Si(001)-(2×1):Cl surface with SB steps of the rebonded type, bare only at the reaction site, reaction Cl* + H* → HCl(g) (recombinative desorption) at two neighbouring rebonded atoms at a step's foot (Si-Cl and Ge-H), 4.73 nm² slab cell by transition-state theory on HSE06-D3(BJ)//r2SCAN+rVV10 with a ωB97M-V cluster correction (remark: r2SCAN+rVV10 missed its lab check on barriers; the products lie above the transition state; the saddle may be that of another motion) -> log k (base 10, s⁻¹), 400 °C -4.1, log k (base 10, s⁻¹), 600 °C 0.1, log k (base 10, s⁻¹), 800 °C 2.8, log k (base 10, s⁻¹), 1000 °C 4.6
third intermediate in the aqueous cleavage of the Si-N bond of SiF3-NHSiH3 (a cluster model of silicon nitride) by acetic acid, 3 further explicit waters, etchant at 1 mol/L, associative path; at this point: adduct by ωB97M-V/SMD//B3LYP-D4 -> Wiberg bond index of the Si–N bond to the leaving group 0.45, IAO charge on the central Si atom 2.01 e, partial charge on the leaving nitrogen from intrinsic atomic orbital analysis -0.95 e, bond order (Wiberg) of the new Si–O linkage 0.73
COH* dissociation into OH* and C* on Mo(111) by RPBE//rev-vdW-DF2 (remark: not checked against measurements) -> ΔE$_{rxn}$ (species adsorbed separately) -1.22 eV
gaseous Zr(SiCl3)Cl3⁺, doublet, rearranged, cation of: trichloro(trichlorosilyl)zirconium by ωB97X-D3(BJ) -> Zr-Si internuclear distance 2.724 angstrom, minimum Zr-Cl distance 2.285 angstrom
polar Pca2₁ phase of HfO$_2$ with 12.5 cat.% Y and F on 6.25% of anion sites, zero external stress, single Hf$_{28}$Y$_4$O$_{60}$F$_4$ SQS cell, concerted ferroelectric switching via tetragonal geometry by r2SCAN+rVV10 -> volume per cation site at the transition state 33.89 Å3, calculated energy gap (at the transition state) 5.11 eV
AlN(0001) having three Al–NH$_2$ and one Al–NH$_3$ per four top-layer Al atoms, with 6.0 Al–NH$_2$ per nm² then converted to Al–F, lateral cell area of 1.00 nm² by rev-vdW-DF2//r2SCAN+rVV10 (remark: the polar slab has an unscreened field) -> change in vacuum level on surface modification, aligned to the potential in the slab interior 0.90 eV
TiO$_2$ in its rutile form, (001)-oriented film under +3% epitaxial strain, I$\bar{4}$ symmetry, axes of the ideal rutile cell, a ≤ b by DFT (PBEsol) (remark: not checked against measurements) -> cell length a 4.731 angstrom, b lattice parameter 4.731 angstrom, unit cell parameter c 2.899 angstrom, formula-unit volume 32.44 Å3
amorphous Ga-Zn oxide (Ga:Zn = 5:1), O atom (bonded to 3 Ga; 3.57 Å from the defect) at an O vacancy holding one H (charge -1; as H on metal; the missing O was bonded to 2 Ga and 1 Zn; nearest metals Ga at 1.2 Å, Ga at 1.8 Å, Zn at 2.5 Å, Ga at 3.3 Å and Ga at 3.3 Å) by HSE06 on r2SCAN geometries (remark: such values missed their lab check; a learned potential made the glass; metals trap two of the electrons, and in HSE06 such forms are almost never as stable as charge +1) -> electric quadrupole coupling constant C_Q of the O-17 nucleus 5.43 MHz